{"compound": "Al6AsPS4", "space_group": "C2/m", "method": "DFT (PBEsol)", "energy of formation [eV/atom]": -0.6}
{"compound": "CaHgCl2", "space_group": "R-3m", "method": "DFT-LDA", "remark": "doubtful: it relaxed to a cell whose proportions differ from the given one's by over 8%", "volume [Å³/atom]": 28}
{"compound": "GeSi2C2Sn", "space_group": "P3m1", "method": "PET-MAD-S 1.6 (machine-learned potential)", "remark": "without LO-TO splitting", "top optical phonon [cm-1]": 782}
{"compound": "Ti2CrN", "space_group": "R-3m", "method": "DFT (PBEsol)", "elastic constant C33 [GPa]": 302.1, "elastic constant C44 [GPa]": 19.76, "largest spin moment on one atom [μB]": 1.000}
{"compound": "Zn5S4Se", "space_group": "R3m", "method": "HSE03", "mean electron mass [m_e]": 0.18}
{"compound": "CaWO4 (calcium tungstate)", "space_group": "I41/a", "system": "+2% [001] uniaxial strain, lateral dimensions fixed", "method": "r2SCAN meta-GGA", "mean distance to the nearest neighbour [Å]": 1.903, "shortest distance from Ca to its first shell of neighbours [Å]": 2.473, "longest distance from Ca to its first shell of neighbours [Å]": 2.475}
{"compound": "VHg2", "space_group": "I4/mmm", "method": "HSEsol", "calculated band gap [eV]": 0.0}
{"compound": "RbPBr6", "space_group": "C2/m", "method": "PET-MAD-S 1.6 (machine-learned potential)", "remark": "doubtful: it relaxed to a cell whose proportions differ from the given one's by over 8%", "lowest optical phonon at the zone centre (negative if imaginary) [cm⁻¹]": 22.66}
{"compound": "rutile tin dioxide", "system": "ε_[110] = -4.5%, uniaxial", "measured": "unstrained SnO2 (rutile, P42/mnm): band gap = 3.5 eV", "method": "mBEEF", "calculated band gap [eV]": 1.9}
{"compound": "Au2CuPd2Sn", "space_group": "R3m", "method": "DFT (PBEsol)", "density of states within about 0.2 eV of the Fermi level [states/eV per atom]": 0.381}
{"compound": "Si2GeSn", "space_group": "Fmm2", "system": "at 2 GPa", "method": "r2SCAN meta-GGA", "remark": "doubtful: the gap is so narrow that the bands may be crossed or inverted", "calculated smallest direct gap [eV]": 0.345}
{"compound": "ZrIr2In", "space_group": "P4/mmm", "method": "HSE06 hybrid DFT", "remark": "doubtful", "mean Fermi velocity [10⁵ m/s]": 7.250}